Computed values

single Sr adatom on freestanding single-layer h-BN with an N-centred tetravacancy (central N and its three neighbours removed), at its final position after adsorption; r2SCAN+rVV10; net Bader charge of Sr 1.65 e; Hirshfeld spin moment of Sr 0.00 μ_B; total magnetic moment 0 μ_B; shortest Sr-N distance 2.57 Å; shortest Sr-B distance 2.88 Å
one Sr atom on a free-standing graphene membrane with an O-substituted one-ring nanopore (6 C atoms missing, 6 rim atoms replaced by O), at its final position after adsorption; r2SCAN+rVV10; net Bader charge of Sr 1.38 e; shortest Sr-O distance 2.79 Å
one strontium atom on an unsupported, defect-free monolayer of 1T-HfSe2, at its final position after adsorption; r2SCAN+rVV10; net Bader charge of Sr 1.54 e; shortest Sr-Se distance 2.84 Å
Sr_i in amorphous Al2O3, in charge state +2, mean value across supercells; r²SCAN (remark: a learned potential made the glass); Sr Bader charge, initial configuration of migration 1.63 e; total magnetic moment in the initial state of migration 0 μ_B; minimum Sr–neighbour separation at the beginning of the migration path 2.35 Å; E_strain of the glass (initial state of migration) 2.38 eV
tetragonal SrTiO3, Ti-site Zr, charge 0, atom: Sr with 12 O at 2.63 to 2.92 Å, 3.4 Å from the defect; r²SCAN; ground-state Bader charge of Sr 1.62 e; change in Sr Bader charge relative to the perfect crystal -0.01 e